r2SCAN predicts that Ta9Re2Si16 in C2 (middle pair) has a unit cell dimension a of 14.18 angstrom, a lattice parameter b of 8.274 angstrom, a c-axis lattice parameter of 8.250 angstrom and a d_min(Re–Re) of 2.869 angstrom.
PBEsol+D3(BJ) gives CaGe₃O₉Sn in C2, No. 5 (remark: doubtful: it includes the strain energy of another functional's geometry) a formation energy from the elements of -1.9 eV per atom.
optB86b-vdW predicts that a neutral germanium vacancy (site 4 of 4) in Ge₄SSe₃ in Pc, No. 7 (32-atom cell, chemical potentials of the pure elements) (remark: doubtful: it includes the strain energy of another functional's geometry) has an energy of formation of 1.5 eV.
HSE06 predicts that the (010) F₅K₄Rb surface in C2/m, No. 12 (film thickness 7.6 Å) has an E_vac − E_CBM of 0.6 eV.
WC gives Cr3Si-type Nb₃Pt a N(E) within ~0.4 eV of E_F of 1.118 states/eV per atom.
HSE06 gives oxygen-site carbon (site 1 of 3) in La₄Ni₃O₈ in I4/mmm, No. 139 (substituted fraction x = 1/16) a N(E) within ~0.4 eV of E_F of 0.041 states/eV per atom, a spin polarization near the Fermi level of 95.22 %, a net spin magnetic moment per cell of 6 μB and a largest local spin magnetic moment μ_spin of 0.994 μB.
r2SCAN+rVV10 gives the (100) CdGeK₂Se₄ surface in I-4, No. 82 (film thickness 11.3 Å) an E_vac − E_CBM of 3.7 eV.
PBEsol gives the (001) RhTi₂ surface in Cmcm, No. 63 (film thickness 8.7 Å) an E_surf of 2.1 J m⁻².
PBEsol gives CuSeY₂ in R-3m, No. 166 a N(E) within ~0.4 eV of E_F of 0.728 states/eV per atom.
HSE06 predicts that a neutral S vacancy (next to 2 Cd and 2 Zn) in Cd3ZnS4 in Amm2 (32-atom cell) has an average outward displacement of the defect's nearest neighbors of -0.009 angstrom and a max. displacement of host atoms of 0.588 angstrom.
Experimentally, bulk HgI2 (P42/nmc) has a band gap of 2.13 eV (300 K). PBEsol+D3(BJ) predicts that a nanosheet of HgI₂ in I4₁/amd, No. 141 (2-layer-thick film) has a calculated E_g^dir of 1.557 eV.
r2SCAN gives the (11-20) BeCdHgS₃ surface in P3m1, No. 156 (film thickness 5.8 Å) an E_vac − E_CBM of 4.0 eV.